First-principles data

RuCl2(CO)3* → RuCl2(CO)2* + CO* on Ru(0001) precovered with 11.8 Si atoms/nm² (slab cell with a surface area of 1.02 nm²) was studied in harmonic transition-state theory on RPBE//rev-vdW-DF2 (remark: the layer has a lower arrangement that the search missed; the barrier may be too high, as the path starts above the reactants' lowest state; the surface itself rearranges; the layer rearranges into a lower form than its reference; may be too fast, as any rise to the separated fragments isn't counted), where its log10 γ at 300 °C, γ = reaction probability per gas-surface collision equals 0.0.